First-principles data

Calculations on C2H4 neutral loss (W(C2H4)(CO)4⁻ → W(CO)4⁻, gas phase) with ωB97M-V//ωB97X-D3(BJ) (remark: not checked against measurements) yield a ΔE of dissociation at 0 K of 1.52 eV.
Calculations on the gas-phase dissociation RhOI⁻ → RhI⁻ + O with ωB97M-V//ωB97X-D3(BJ) (remark: not checked against measurements; unsure, as CCSD(T) disagrees) yield a ΔE of dissociation at 0 K of 4.83 eV.